Computed values

crystal & symmetry & method & remark & mixing enthalpy with respect to C2/m Rb$_{2}$MgZn$_{2}$Se$_{4}$ and C2/m K$_{2}$MgZn$_{2}$Se$_{4}$ [meV atom⁻¹] \\
\hline
KRbMgZn2Se4 & Cm & HSE06 & doubtful: it includes the strain energy of another functional's geometry & 1.284 \\